1. barium yttrium tantalum fluoride (Ba$_2$YTaF$_{12}$) (C222), -1% uniaxial strain along [010]: DFT-PBEsol energy relative to the unstrained cell 0.218 meV/atom, uniaxial stress, positive in tension -0.389 GPa
2. B$_2$NP (R3m), +1.5% biaxial strain in the (0001) plane: DFT-PBE energy relative to the unstrained cell 5.943 meV/atom, mean in-plane stress, positive in tension 7.151 GPa